single Ni atom adsorbed on Pt(111) at a biaxial strain of −3% by PBEsol (remark: not checked against measurements) => hopping diffusion barrier in the easiest direction 0.216 eV
wurtzite aluminum nitride, S-Zr pair (S_{N}–Zr_{Al}), charge -1, spin 1/2, about C1 symmetry, nucleus: Zr with 4 N at 2.13 to 2.50 Å and 1 S at 2.42 Å, part of the defect and with the most spin by DD-PBE0 on HSE06 geometries (remark: the ground state is unsure) => net spin on the atom (in its Voronoi cell) 0.484 electrons
amorphous indium gallium zinc oxide with an atomic ratio of In:Ga:Zn = 2:1:3, In atom (bonded to 5 O at 2.04 to 2.28 Å), quenched structure 3, no defects by r2SCAN (remark: such values missed their lab check, which had only other elements; a learned potential made the glass) => quadrupole coupling C_Q of ¹¹⁵In -216 MHz, field-gradient asymmetry η 0.87
Ru-site Ga in amorphous Ru50Zr50, mean across local environments, one per site by PBEsol on r2SCAN geometries (remark: not checked against measurements; a learned potential made the glass; sites were chosen for an easy hop of the host's atom) => barrier to hop into a neighbouring Ru vacancy 1.14 eV